First-principles data

Pd$_{13}$Al$_{9}$ (P$\bar{3}$m1), Zn-for-Al substitution (ZnAl) (site 1 of 3), sublattice concentration 1/18
functional: r²SCAN
electronic DOS in a window of about ±0.4 eV centered on the Fermi energy: 0.307 states/eV per atom

CaLa$_{2}$In$_{9}$ (P4/mmm)
functional: GGA-PBEsol
electronic DOS in a window of about ±0.4 eV centered on the Fermi energy: 0.509 states/eV per atom

LaAgGa$_{2}$ (Cmcm)
functional: r²SCAN
electronic DOS in a window of about ±0.4 eV centered on the Fermi energy: 0.385 states/eV per atom
arithmetic mean of the Voigt and Reuss shear moduli: 39.99 GPa
modulus of elasticity (Hill average): 100.9 GPa
Poisson's ratio (Hill): 0.262
longitudinal acoustic velocity (polycrystalline average): 4.070 km/s
v$_{t}$ (polycrystal): 2.311 km/s

LaOs2B2 (Fddd), P substituting for B, 1 in 12
functional: rev-vdW-DF2
electronic DOS in a window of about ±0.4 eV centered on the Fermi energy: 0.385 states/eV per atom